First-principles data

- gaseous MoHBr3: ωB97M-V//ωB97X-D3(BJ) (remark: the singlet is spin-contaminated, so the true gap may be twice this) E(singlet) − E(triplet) 38.4 kJ/mol
- gaseous IrCl3: ωB97M-V//PBE0-D3(BJ) E$_{S}$ − E$_{T}$ 21.7 kJ/mol
- gaseous Ru(C6H6): r²SCAN-D4//ωB97X-V (remark: the singlet is spin-contaminated, so the true gap may be twice this) E(singlet) − E(triplet) 37.4 kJ/mol
- gaseous Mo(SiClF2)Cl3: PW6B95-D3(BJ)//ωB97X-D3(BJ) (remark: the singlet is spin-contaminated, so the true gap may be twice this) E(singlet) − E(triplet) 32.4 kJ/mol
- gaseous Mo(N(CH3)2)3(SiH3): PW6B95-D3(BJ)//ωB97X-D3(BJ) (remark: a ground state's spin is unsure) E(singlet) − E(triplet) -5.1 kJ/mol
- gaseous MoClI3: PW6B95-D3(BJ)//ωB97X-D3(BJ) (remark: the singlet is spin-contaminated, so the true gap may be twice this) E(singlet) − E(triplet) 30.8 kJ/mol
- gaseous Ir(SiH3)Cl2: PBE0-D3(BJ)//ωB97X-D3(BJ) (remark: the singlet is spin-contaminated, so the true gap may be twice this; strong spin-orbit coupling is left out) E(singlet) − E(triplet) 21.8 kJ/mol
- gaseous RuO(tmm)(CO)2, tmm: trimethylenemethane: PBE0-D3(BJ)//ωB97X-D3(BJ) (remark: the singlet is spin-contaminated, so the true gap may be twice this; a species has a lower, rearranged form) E(singlet) − E(triplet) 30.1 kJ/mol
- gaseous Ir(MeCp): r²SCAN-D4//ωB97X-D3(BJ) (remark: strong spin-orbit coupling is left out) E(singlet) − E(triplet) 26.0 kJ/mol
- gaseous MoOCl2: PBE0-D3(BJ)//ωB97X-D3(BJ) (remark: the singlet is spin-contaminated, so the true gap may be twice this) E(singlet) − E(triplet) 28.3 kJ/mol
- gaseous Ni(N(CH3)2)Cp: ωB97M-V//ωB97X-D3(BJ) (remark: the singlet is spin-contaminated, so the true gap may be twice this) E(singlet) − E(triplet) 39.5 kJ/mol
- gaseous RhO(acac)(CO), acac: acetylacetonate: ωB97M-V//ωB97X-D3(BJ) (remark: the singlet is spin-contaminated, so the true gap may be twice this) E(singlet) − E(triplet) 32.0 kJ/mol